HSE gives the Ca–N complex (CaY–NO) in cubic Y$_{2}$O$_{3}$ (charge +1, spin 1/2, on the Y site with 6 O at a mean 2.28 Å, about C1 symmetry, nucleus: Y with 6 O at 2.18 to 2.52 Å, 3.36 Å from the atom with the most spin) (remark: the isotropic part lacks core polarization) an isotropic part of the ⁸⁹Y hyperfine tensor of -5.49 MHz and an axial component b of the ⁸⁹Y hyperfine tensor (where A∥ = a + 2b) of -0.88 MHz.